DFT results

* Zr8Si3Ge [P422]: PBEsol electronic DOS in a window of about ±0.4 eV centered on the Fermi energy 0.581 states/eV per atom
* W2NbCN2 [Imm2, No. 44], on the lattice of Ta2NbCN2: HSE06 electronic DOS in a window of about ±0.4 eV centered on the Fermi energy 0.258 states/eV per atom